Computed values

crystal; space group; functional; result; experiment
Na₂VO(P₂O₇); P2₁/c; HSE06 hybrid DFT; theoretical Eg (direct) 4.09 eV; -
Mg₂FeNb₂O₈; C2/c; HSE06 hybrid DFT; theoretical Eg (direct) 2.75 eV; -
EuAl₄S₇; Pmn2₁; HSE06 hybrid DFT; theoretical Eg (direct) 3.37 eV; -
Rb2Ag2ZrSeS3; P1; HSE06 hybrid DFT; "theoretical Eg (direct) 3.30 eV; theoretical band gap in the presence of spin-orbit coupling 2.84 eV"; -
Li₂Fe₂Br₇; Pc; r2SCAN+U+rVV10; theoretical Eg (direct) 1.17 eV; -
LiTl2TiBr6; C2/m; HSE06 hybrid DFT; "theoretical Eg (direct) 2.63 eV; theoretical band gap in the presence of spin-orbit coupling 2.42 eV"; -
Tl₄InBr₇; C2/m; r2SCAN+rVV10; "theoretical Eg (direct) 2.18 eV; theoretical band gap in the presence of spin-orbit coupling 2.13 eV"; -
C₆H₂₀Cl₄N₄; C2/m; r2SCAN+rVV10; theoretical Eg (direct) 4.31 eV; -
YH₃; P-3c1; GW (G0W0@HSE06); "theoretical Eg (direct) 1.18 eV; quasiparticle weight at the valence band maximum 0.80; quasi-particle pole strength at the conduction band bottom 0.82"; band gap = 2.6 eV (hexagonal)
C₉H₁₃NO₆S; P2₁; HSE06 hybrid DFT; "theoretical Eg (direct) 5.36 eV; theoretical band gap in the presence of spin-orbit coupling 5.34 eV"; -
TlInCl₄; I4₁/amd; HSE06 hybrid DFT; "theoretical Eg (direct) 4.55 eV; theoretical band gap in the presence of spin-orbit coupling 4.35 eV; theoretical minimum vertical band gap in the presence of SOC 4.46 eV"; -
C₇H₅O₂Cl; P-1; HSE06 hybrid DFT; "theoretical Eg (direct) 4.20 eV; theoretical band gap in the presence of spin-orbit coupling 4.20 eV"; -